Calculated properties

formula	space group	case	theory	remark	result
(111)-oriented CoSi2 with a bare surface ending in the atomic planes Si, Co, Si	-	O atom (in C4CoO4; bonded to C; O-C 1.15 Å; one of 6 alike) of reacted Co2(CO)8 (split into 2 × C4CoO4 (on Co and Si)), coverage 0.91 per nm²	RPBE ΔSCF on r2SCAN+rVV10 geometries	not checked against measurements; other products may be lower	ΔE_B(O 1s) vs. the mean for inequivalent C-bound O in Co2(CO)8(g) after adding the work function Φ of the adsorbate-free surface -1.99 eV
zinc-blende GaP	F-43m	interstitial Ga, in its lowest form at each charge	DD-r2SCAN	not checked against measurements	triply degenerate eigenvalue of the elastic dipole tensor (q = +2, E_F = E_v, > 0 for dilatation of the crystal) 12.3 eV
Rh (rhodium)	#225	nickel diffusing by the vacancy mechanism, on Rh's site, paired with a vacancy of Rh	RPBE on r2SCAN geometries	the same calculation in r2SCAN missed its lab check on differences between solutes	Q with thermal equilibrium vacancies 3.21 eV; E_a for diffusion at constant c_v 1.46 eV
amorphous In-Zn oxide (In:Zn = 1:5)	-	O atom (neighbours Zn at 1.94 Å (which has 4 O), Zn at 1.95 Å (4 O), Zn at 1.97 Å (3 O), Zn at 2.01 Å (3 O); 2.65 Å from the defect) at an O vacancy (charge 0; the missing O was bonded to 4 Zn; nearest metals Zn at 1.5 Å, Zn at 1.8 Å, Zn at 2.0 Å, Zn at 2.4 Å and Zn at 3.2 Å)	LAK on r2SCAN geometries	such values missed their lab check; a learned potential made the glass	electric quadrupole coupling constant C_Q of the O-17 nucleus 2.06 MHz; η (EFG) 0.77
RhCl(CO)2···H pre-reaction complex for gas-phase abstraction leading to Rh(CO)2 + HCl	-	doublet	PW6B95-D3(BJ)//ωB97X-D3(BJ)	not checked against measurements	enthalpy minus the summed enthalpies of the isolated reactants, all at 298 K -164.6 kJ mol⁻¹
w-Al0.67Sc0.33N with Zn at 18.8% of the metal sites and charge-balancing vacancies at 6.25% of the N sites	-	stress-free, one quasi-random Al23Sc16Zn9N45 cell, uniform polarization reversal through the layered hexagonal structure	r²SCAN	the same calculation in r2SCAN+rVV10 missed its lab check; real films switch at far lower fields	forward-switching intrinsic E_c, from the steepest gradient of the energy–polarization path 13.9 MV/cm; E_c (intrinsic, max. path slope, backward) 9.8 MV/cm
H2 coadsorbed with acac on Ru(0001) (acac preadsorbed at 1.9 nm⁻²)	-	1.59 nm² cell, acac: acetylacetonate	RPBE//rev-vdW-DF2	the same calculation in rev-vdW-DF2 missed its lab check on clean surfaces; an adsorbed state may be short-lived	E_ad (negative = bound) -0.17 eV
P_Sc substitution at the Σ5 (210)[001] STGB in Cu3Au-type Al3Sc	-	0.89 solute atoms per nm²	RPBE	not checked against measurements	lowest segregation energy relative to the same kind of site in bulk Al3Sc (negative if bound) -1.21 eV
ZrB2 (zirconium diboride)	#191	AlB2-type structure, in shear on (11-20) along [0001], other stresses relaxed	r²SCAN	past the first instability in r2SCAN	shortest interatomic distance d(Zr–B) at the highest stress for pairs that were neighbours before straining 2.35 angstrom; length of the longest original Zr–B bond at the stress maximum 2.95 angstrom; minimum B–B distance at maximum stress among atoms that are neighbors in the unstrained crystal 1.82 angstrom; maximum B-B distance at maximum stress among pairs that are neighbors at zero strain 1.98 angstrom
m-hafnium oxide	-	carbon at the oxygen position complexed with carbon at the oxygen position (C_O–C_O), charge -1, at a 4-fold site of O and a 3-fold site of O, C1 symmetry, atom: one of the defect's two C, with 1 C and 4 Hf as neighbours	r²SCAN	-	single-atom spring constant k_max along the stiffest direction with all other atoms clamped 28.5 eV/Å²; on-site force constant along the intermediate principal axis (all other atoms fixed) 25.5 eV/Å²; lowest eigenvalue of the single-atom Hessian (all other atoms frozen) 11.9 eV/Å²
aqueous oxidation of the Si-Si bond of Si(OSiH3)(SiH3)2-SiH3 (a cluster model of silicon under its native oxide) by peracetic acid	-	3 further explicit waters, etchant at 1 mol/L, multistep oxidation	B3LYP-D4/C-PCM	this method missed its lab check	free energy difference at 25 °C between the two points that fix the ωB97M-V barrier (upper minus lower) 88.7 kJ mol⁻¹
α-alumina	#167	copper in an interstitial position (Cu_i), charge +1, no free-carrier scattering, 1e20 defects/cm³, 300 K, relaxation-time approximation	HSE06 (partly with r2SCAN force constants) + T-matrix and Boltzmann transport	the same calculation in r2SCAN missed its lab check on dopants that give free carriers; the defect's scattering is probably a little low	50% accumulation frequency of the lattice thermal conductivity 4.5 THz; phonon MFP Λ at κ_cum/κ_L = 50% 47 nm
gas-phase dissociation AlH3(NCMe)⁺ → AlH3 + MeCN⁺	-	NCMe: acetonitrile	ωB97M-V//ωB97X-D3(BJ)	not checked against measurements	energy of dissociation at 0 K 4.23 eV
InGaZnO4 (amorphous)	-	O atom (bonded to 1 In and 3 Ga; to 1 In and 2 Ga without the defect; 2.76 Å from the defect) at an O vacancy (charge 0; the missing O was bonded to 2 Ga and 1 Zn; nearest metals Ga at 1.1 Å, Zn at 2.1 Å, Ga at 2.8 Å, Ga at 3.0 Å and Ga at 3.2 Å)	HSE06 on r2SCAN geometries	such values missed their lab check; a learned potential made the glass; the sign means little, as η is near 1	electric quadrupole coupling constant C_Q of the O-17 nucleus 1.07 MHz
lanthanum-doped wurtzite ZnO (12.5% of the cation sites) with 6.25% compensating cation vacancies	-	stress-free, one quasi-random Zn39La6O48 cell	GGA-PBEsol	not checked against measurements	thickness coupling coefficient kt² 8.1 %
3C-silicon carbide	#216	hafnium at the carbon position (Hf_C), charge +2, Hf relaxed off the site, like an interstitial beside a vacancy, no free-carrier scattering	PBEsol (partly with r2SCAN force constants) + T-matrix and Boltzmann transport	the same calculation in r2SCAN missed its lab check on dopants that give free carriers; the defect's scattering is probably a little low; may not be converged in the phonon mesh; rough, as it's largely extrapolated to long waves; from a small supercell, whose images affect the defect strongly	lattice thermal conductivity at 300 K for a defect concentration of 1 × 10²¹ cm⁻³ 30.9 W m-1 K-1
gaseous Mo(NtBu)2(OH)⁺	-	singlet, cation of: bis(tert-butylimido)(hydroxo)molybdenum	ωB97X-D3(BJ)	-	charge on the Mo atom from Hirshfeld population analysis (HPA) 1.03 e; Hirshfeld charge on each tert-butylimido ligand 0.04 e; Hirshfeld partial charge of the OH fragment -0.11 e
bcc Mo(110) / one sheet of 2H-MoS2 / bcc Mo(110) junction	-	listed from the bottom up, matched at 6:5:6 surface cells, strained by up to 1.5%, each crystal's close-packed rows turned from the last one's by 19° then 19°, taking the sheet's zigzag rows	r2SCAN+rVV10	an idealized interface	interlayer spacing (between the lower Mo and the 2H-MoS2) 2.19 Å; shortest Mo-S distance (between the lower Mo and the 2H-MoS2) 2.43 Å; shortest Mo-Mo distance (between the lower Mo and the 2H-MoS2) 3.63 Å
amorphous oxide of Ga and Zn in the atomic ratio 2:1	-	Ga atom (with a share of the trapped electrons; neighbours O at 1.94, 1.97, 1.97 and 2.09 Å; nearest metal Ga at 2.41 Å; 2.52 Å from the defect) at interstitial H (charge -1; as a hydroxyl; nearest metals Ga at 2.5 Å, Ga at 2.5 Å, Zn at 2.9 Å, Ga at 3.0 Å and Ga at 3.2 Å)	r²SCAN	a learned potential made the glass; metals trap two of the electrons, and in HSE06 such forms are almost never as stable as charge +1; includes a lasting rearrangement of the glass	number of s electrons gained within the atom's sphere on introducing the defect 0.09
cuprite (cuprous oxide)	-	chlorine at the oxygen position complexed with a vacant oxygen site (Cl_O–Va_O), charge +1, atom: O with 4 Cu at 1.83 to 1.85 Å, 3.6 Å from the defect	r2SCAN ΔSCF	such values missed their lab check	change in oxygen 1s binding energy from its perfect-crystal value 0.53 eV; initial-state term of ΔE_B(O 1s) (defective minus perfect crystal) 0.52 eV; final-state relaxation contribution to the O 1s BE shift from the perfect-lattice value 0.01 eV
reaction [Cu(C3H4N2)(H2O)2]⁺ ⇌ [Cu(C3H4N2)(OH)] + H2O + H⁺ in aqueous solution	-	ligand, in any protonation state: imidazole	PBE0-D3(BJ)/SMD//B3LYP-D4 with 12 explicit outer waters	the same calculation in ωB97M-V/SMD missed its lab check; the method's mean absolute error on like measurements is 2.2 log units; a structure keeps a stray imaginary mode	acid ionization constant (pK_a) at 25 °C 7.0
first intermediate in the cleavage of the Ge–Sn bond of the GeSn cluster model GeF3-SnH3 by OH⁻ in water	-	3 further explicit waters, etchant at 1 mol/L, associative path; at this point: adduct	ωB97M-V/SMD//B3LYP-D4	-	WBI(Ge–Sn_leaving) 0.87; IAO net charge q(Ge) of the central atom 1.36 e; IAO partial charge of the leaving tin atom 0.54 e; Wiberg bond index of the newly formed Ge–O bond 0.71
gas-phase reaction W(NtBu)2(NMe2)2 + H2 → W(NtBu)2H(NMe2) + HNMe2	-	-	PBE0-D3(BJ)	-	magnitude of the imaginary vibrational frequency at the first-order saddle point 1148 1/cm; r_TS(H-H, breaking) 0.960 angstrom; internuclear distance of the partially broken W-N bond in the activated complex 2.161 angstrom; d_TS(N-H), forming bond 1.406 angstrom; d_TS(W-H), forming bond 2.010 angstrom
Si36O75H6 model of amorphous SiO2 with a 1:6 OH-to-Si ratio	-	one H2 molecule, at one cell's lowest site, centred 2.58 Å from the nearest atom of the undisturbed glass, closest contact H to H 2.48 Å, at rest	r2SCAN+rVV10	the glass is a bond-switching model	total Bader charge of the molecule 0.01 e; intramolecular bond length 0.747 angstrom; maximum displacement d_max of any glass atom 0.16 angstrom; host strain energy 0.00 eV
β polymorph of Ga2O3 (C2/m) with 9.5×10²⁰ fluorine atoms per cm³ in place of 1.67% of its oxygen atoms	-	periodic array of neutral dopants, site beside 3 Ga (1 of them tetrahedral), at the undoped r2SCAN lattice, site symmetry m, no spin-orbit coupling	TASK on r2SCAN geometries	not checked against measurements; another form is close in energy, and other methods may prefer it	number of delocalised electrons contributed per dopant 1
bare Cu(111) versus amorphous SiO2 with 4.1 OH per nm²	-	initial uptake of trimethylaluminium after the inhibitor bis(dimethylamino)dimethylsilane (100 Pa; a full layer wherever it stays), precursor at 10 Pa	transition-state theory on rev-vdW-DF2//r2SCAN+rVV10 (no better than guessing on published processes)	this method missed its lab check on sticking probabilities; first steps on ideal surfaces, not a film's selectivity; one patch of a glass that a learned potential made; the limits are for a further step that takes 1 s or no time; the slab has a lower form; this approach missed its lab check on selectivity; uptake on Cu(111) may be too high; uptake on SiO2 is rough	lower limit of log10 r_uptake(Cu(111)) − log10 r_uptake(SiO2) at 150 °C 0.8; lower limit of log10 r_uptake(Cu(111)) − log10 r_uptake(SiO2) at 250 °C 0.9; upper limit of log10(R_Cu(111)/R_SiO2) for uptake at 150 °C 8.4; upper limit of log10(R_Cu(111)/R_SiO2) for uptake at 250 °C 7.8
the gas-phase reaction NH2Br → NH2 + Br	-	-	ωB97M(2)//PBE0-D3(BJ)	not checked against measurements	bond dissociation enthalpy at 298 K 214.9 kJ mol⁻¹
Al (aluminum)	#225	Os substituting for Al at the unstable stacking fault for 1/6[11-2] slip on (111)	r²SCAN	not checked against measurements	segregation energy at the site closest to the fault plane (negative = bound) 0.139 eV; segregation energy at the lowest-energy site near the fault (negative = bound) -0.064 eV; Δγ per 1% of sites (dilute random solution estimate) 8.0 mJ/m²
ZnO(10-10)-supported Rh_2 (clean surface, wurtzite phase)	-	-	r2SCAN+rVV10	this method missed its lab check; reactions weren't searched for, so a lower one may exist	energy of the surface-bond-breaking configuration relative to the lowest-energy intact configuration -0.21 eV
Cu_6 cluster on OH/H-terminated Si(100)-(2×1) (one OH and one H per dimer, all OH on the same side of the dimer row)	-	unreacted with the surface	rev-vdW-DF2	the same calculation in r2SCAN+rVV10 missed its lab check; an atom lies within the surface; rests on an intact structure that is metastable against reacting with the surface; the flat form isn't level	energy of the heaped or upright form less the flat-lying form -0.02 eV
isolated neutral Ti–La diatomic system	-	lowest electronic state found	scalar-relativistic r2SCAN	-	highest occupied molecular orbital energy at a separation of 1.3 Å -2.95 eV; highest occupied molecular orbital energy at a separation of 1.4 Å -2.65 eV; highest occupied molecular orbital energy at a separation of 1.5 Å -2.50 eV; highest occupied molecular orbital energy at a separation of 1.6 Å -2.77 eV; highest occupied molecular orbital energy at a separation of 1.8 Å -2.49 eV; highest occupied molecular orbital energy at a separation of 2 Å -2.55 eV
monoclinic (P21/c) Hf0.5Zr0.5O2 with Ca on 3.12% of the cation sites and compensating vacancies on 1.56% of the O sites	-	clamped to the polar phase's (111) plane at +1% biaxial strain, in its own lowest orientation, one quasi-random Zr16Hf15CaO63 cell	LDA	not checked against measurements	shortest pseudocubic lattice parameter 4.894 angstrom; intermediate pseudocubic lattice parameter 5.038 angstrom; longest pseudocubic lattice parameter 5.263 angstrom